1. Cr3Ru3P2 (space group Pm, #6): GGA-PBEsol volume per atom 12 Å3/atom
2. NbTi3C4 (space group R-3m), +2% biaxial strain in the (0001) plane: MACE-MPA-0 (machine-learned potential) volume per atom 11 Å3/atom
3. La3Ag3Si2Ge (space group P-6, #174), biaxial ε∥ = -1%, (0001) plane: GGA-PBEsol volume per atom 22 Å3/atom
4. TaNb2VO10 (space group Pm, #6): PET-OMAD-S (machine-learned potential) volume per atom 13 Å3/atom
5. ordered Ga0.75Al0.25N (space group P-43m, #215), biaxial ε∥ = +1%, (110) plane: GFN1-xTB (tight binding) volume per atom 13 Å3/atom
6. Fe7Co5Ni2 (space group P2/m, #10), biaxial ε∥ = +2%, (001) plane: PET-OMat-S (machine-learned potential) volume per atom 12 Å3/atom
7. Cs2PbSnCl6 (space group P4/m, #83), 4 GPa: LDA volume per atom 29 Å3/atom
8. IrMoO5 (space group Amm2, #38), biaxial ε∥ = +3.6%, (001) plane: r²SCAN volume per atom 14 Å3/atom
9. AgSe3 (space group P4/mmm): GGA-PBE volume per atom 24 Å3/atom
10. TiNbSi4 (space group F222, #22), biaxial ε∥ = -0.75%, (001) plane: GGA-PBEsol volume per atom 14 Å3/atom
11. CrFeNi2P2 (space group P-62m, #189), biaxial ε∥ = -3%, (0001) plane: PET-OMat-S (machine-learned potential) volume per atom 11 Å3/atom
12. ordered In0.5Ga0.5P (space group P3m1, #156), +1% uniaxial strain parallel to [11-20]: GFN1-xTB (tight binding) volume per atom 24 Å3/atom